Compound	Space group	System	Method	Remark	Initial-state term of ΔE<sub>B</sub>(Be 1s) (defective minus perfect crystal) [eV]	Final-state relaxation contribution to the Be 1s BE shift from the perfect-lattice value [eV]
wurtzite BeO	P63mc	vacancy of Be next to a vacancy of O, charge 0, atom: Be with 4 O at 1.56 to 1.70 Å, 2.6 Å from the defect	r2SCAN ΔSCF	such values missed their lab check, which had only other elements; functionals differ on Be's initial-state shifts	-0.71	0.00